Simulation summary

Task: estimate the BEEF-vdW result for IrRh (Pmmn).
Answer: electronic DOS in a window of about ±0.2 eV centered on the Fermi energy 1.198 states/eV per atom

Task: estimate the SCAN result for NiPTa (P63/mmc).
Answer: electronic DOS in a window of about ±0.2 eV centered on the Fermi energy 0.296 states/eV per atom